## CaCuP (P6_3/mmc)
r²SCAN results
modulus of elasticity in shear: 57 GPa
Young's modulus of elasticity: 138 GPa